Computed values

Q: What does r²SCAN ΔSCF on r²SCAN+rVV10 geometries give for a C atom (bonded to H and 2 C, and to N of the surface; C-C 1.55 to 1.57 Å, C-surface N 1.49 Å) of intact adsorbed aniline on pristine β-Si₃N₄(0001) (coverage 0.67 per nm²) (remark: not checked against measurements; the surface is metastable, as it has a lower form)?
A: The core-level C 1s binding-energy shift (relative to C bonded to H and 2 C in gaseous aniline, 1.39 and 1.39 Å from its heavy neighbours) is 2.03 eV, the initial-state part of the C 1s shift (relative to C bonded to H and 2 C in gaseous aniline, 1.39 and 1.39 Å from its heavy neighbours) is 3.09 eV and the final-state (screening) part of the C 1s shift (relative to C bonded to H and 2 C in gaseous aniline, 1.39 and 1.39 Å from its heavy neighbours) is -1.06 eV.

Task: estimate the HSE06 ΔSCF on r²SCAN+rVV10 geometries result for a C atom (bonded to 3 H and N; C-N 1.45 Å; one of 7 alike) of intact adsorbed Hf(NMe2)4 on bare (-111) surface of monoclinic ZrO₂ (coverage 0.75 per nm²) (remark: not checked against measurements).
Answer: core-level shift (CLS) of C 1s referenced to the C atom with 3 H and one N as nearest neighbors in an isolated Hf(NMe2)4 molecule -0.53 eV

Q: What does PBEsol ΔSCF on r²SCAN+rVV10 geometries give for a C atom (bonded to 3 H and C) of intact adsorbed BuPO3H2 on hydroxylated monoclinic HfO₂ (-111) facet with 2.3 terminal OH and 2.3 μ-OH groups per nm² (coverage 0.76 per nm²) (remark: not checked against measurements; at best metastable, as a reacted form is lower)?
A: The core-level C 1s binding-energy shift (relative to C bonded to 3 H and C in gaseous BuPO3H2) is -1.00 eV.

Task: estimate the RPBE ΔSCF on r²SCAN+rVV10 geometries result for a C atom (bonded to H and 2 C, and to 2 Ru of the surface; one of 2 alike) of intact adsorbed CoCp2 on bare RuAl(110) (coverage 1.00 per nm²) (remark: not checked against measurements; partly dissociated, with a bond stretched by over 18%; at best metastable, as a reacted form is lower).
Answer: XPS chemical shift of C 1s vs. C bonded to 4 H in CH₄(g) (adsorbate-free surface work function added) -1.54 eV

Q: What does RPBE ΔSCF on r²SCAN+rVV10 geometries give for a C atom (in C4F5; bonded to 2 C, and to Ti of the surface) of reacted octafluorocyclobutane (split into F (on Ti), C4F5 (on Ti) and 2 × F (on Si and Ti)) on bare C54-TiSi2(001) (coverage 0.64 per nm²) (remark: not checked against measurements; the thin slab distorts; the surface is metastable, as it has a lower form; other products may be lower)?
A: The core-level C 1s binding-energy shift (relative to C bonded to 2 F and 2 C in gaseous C4F8, after adding the adsorbate-free surface's work function) is -9.74 eV.

Q: What does PBEsol ΔSCF on r²SCAN+rVV10 geometries give for a C atom (in a molecule with no bond to the surface; bonded to 3 C and Hf; one of 2 alike) of intact adsorbed Hf(MeCp)2Me(OMe) on amorphous SiO₂ with a surface Si-CH₃ density of 4.1 nm⁻² (coverage 0.69 per nm²) (remark: not checked against measurements; one small patch, and a learned potential made the glass)?
A: The core-level C 1s binding-energy shift (relative to C bonded to 3 C and Hf in gaseous Hf(MeCp)2Me(OMe)) is -0.92 eV.

Q: What does RPBE ΔSCF on r²SCAN+rVV10 geometries give for a C atom (in C8H10O2Ru; bonded to O and Ru; C-O 1.20 Å, C-Ru 1.84 Å) of the adsorbed product of the step Ru(dmbd)(CO)3 → Ru(dmbd)(CO)2* + CO* (dmbd = 2,3-dimethylbutadiene) on bare (100) face of TiN (coverage 0.86 per nm²) (remark: not checked against measurements; the product may have lower forms)?
A: The C 1s core-level shift (work function of the adsorbate-free surface added) with respect to C bound to O and Ru in gaseous Ru(dmbd)(CO)₃ is -4.48 eV.

Q: What does RPBE ΔSCF on r²SCAN+rVV10 geometries give for a C atom (bonded to 3 H and C; one of 4 alike) of intact adsorbed Hf(NEtMe)4 on adsorbate-free CoSi₂(111) cut to expose an intact Si-Co-Si sandwich layer (coverage 0.91 per nm²) (remark: not checked against measurements; the hole is probably overscreened in this small cell)?
A: The core-level C 1s binding-energy shift (relative to C bonded to 3 H and C in gaseous Hf(NEtMe)4, after adding the adsorbate-free surface's work function) is 0.45 eV.

Q: What does PBEsol ΔSCF on r²SCAN+rVV10 geometries give for a C atom (bonded to 2 H, C and Si) of intact adsorbed Si(nPr)(OMe)3 on clean Cu(111) (coverage 0.67 per nm²) (remark: not checked against measurements; the hole is probably overscreened in this small cell)?
A: The core-level C 1s binding-energy shift (relative to C bonded to 2 H, C and Si in gaseous Si(nPr)(OMe)3, after adding the adsorbate-free surface's work function) is -0.03 eV.

Q: What does RPBE ΔSCF on r²SCAN+rVV10 geometries give for a C atom (bonded to 3 H and N; one of 8 alike) of intact adsorbed Hf(NMe2)4 on Mo(110)-(2×1) with 0.5 ML of O in threefold hollow sites (coverage 0.89 per nm²) (remark: not checked against measurements; partly dissociated, with a bond stretched by over 18%; at best metastable, as a reacted form is lower; the hole is probably overscreened in this small cell; a charge-transfer final state, so the main line may lie higher)?
A: The work-function-corrected C 1s BE shift (adsorbate-free surface Φ added) relative to C bonded to 3 H and N in gas-phase TDMAHf is 0.15 eV.

Task: estimate the r²SCAN ΔSCF on r²SCAN+rVV10 geometries result for a C atom (in C2H6N; bonded to 3 H and N; one of 2 alike) of the adsorbed product of the step Hf(NMe2)4 → Hf(NMe2)3* + NMe2* on clean Ir(111) (coverage 0.98 per nm²) (remark: not checked against measurements; the product may have lower forms).
Answer: work-function-corrected C 1s BE shift (adsorbate-free surface Φ added) relative to C bonded to 3 H and N in gas-phase TDMAHf -0.33 eV, C 1s BE shift (initial-state only, adsorbate-free surface WF added, vs. C bound to 3 H and N in Hf(NMe2)4 gas) 2.14 eV and final-state (screening) part of the C 1s shift (relative to C bonded to 3 H and N in gaseous Hf(NMe2)4, after adding the adsorbate-free surface's work function) -2.47 eV

Task: estimate the r²SCAN ΔSCF on r²SCAN+rVV10 geometries result for a C atom (bonded to 3 H and Al, and to Al of the surface; one of 2 alike) of intact adsorbed AlMe2(OiPr) on clean (0001) face of Al₂O₃ in the alpha phase (coverage 0.73 per nm²) (remark: not checked against measurements; at best metastable, as a reacted form is lower).
Answer: chemical shift of the carbon 1s binding energy relative to carbon bound to 3 H and Al in dimethylaluminium isopropoxide vapour -0.03 eV, initial-state part of the C 1s shift (relative to C bonded to 3 H and Al in gaseous AlMe2(OiPr)) 1.00 eV and final-state (screening) part of the C 1s shift (relative to C bonded to 3 H and Al in gaseous AlMe2(OiPr)) -1.03 eV